First-principles data

r2SCAN molecular dynamics predicts that one impact of a neutral 50 eV Ar atom on (0001) surface of α-quartz SiO$_2$ bearing 9.7 geminal silanols per nm² (incident along the normal, aimed at a point 0.1 Å from the highest Si atom, on a line that passes 1.36 Å from O at the top and 1.42 Å from O 0.2 Å below the top, slab at 0 K, depths below the host's highest atom, negative above it) (remark: one trajectory, not a mean) has a projectile–nearest-atom separation at 0.8 fs of 3.31 Å, a projectile–nearest-atom separation at 5 fs of 2.73 Å, a projectile–nearest-atom separation at 9.2 fs of 2.21 Å, a projectile–nearest-atom separation at 13.5 fs of 1.82 Å, a projectile–nearest-atom separation at 19 fs of 1.48 Å and a projectile–nearest-atom separation at 21.1 fs of 1.41 Å.
r2SCAN molecular dynamics predicts that one impact of a neutral 25 eV Xe atom on Cl-terminated Si(100)-(2×1) (one Cl per dimer atom) (normal incidence, aim point 0.1 Å from the highest-lying Si, line–atom distances 0.75 Å (Cl, 1.9 Å above top) and 0.10 Å (Si, at top), 0 K slab, depth = distance below the highest host atom, negative when above) (remark: one trajectory, not a mean) has a projectile–nearest-atom separation at 63.2 fs of 2.93 Å, a projectile–nearest-atom separation at 81.3 fs of 2.90 Å, a projectile–nearest-atom separation at 201.2 fs of 3.13 Å, a projectile–nearest-atom separation at 363.2 fs of 3.05 Å, a projectile–nearest-atom separation at 459.2 fs of 3.98 Å and a projectile–nearest-atom separation at 579.2 fs of 4.40 Å.